Simulation summary

Formula, Symmetry, System, Method, Remark, Result
W2SeTe3, P-3m1, "As substituting for Se, 1 in 8", LDA, doubtful, net spin magnetic moment per cell 0.002 μB; largest local spin magnetic moment μ_spin 0.000 μB
wurtzite CSi, -, "substitutional gold impurity at the silicon site (AuSi), substituted fraction x = 1/36", r²SCAN, doubtful, net spin magnetic moment per cell 3 μB